We ran HSE06 on Be2Hg2STe3 (Pmm2) and found that its calculated band gap is 0.96 eV.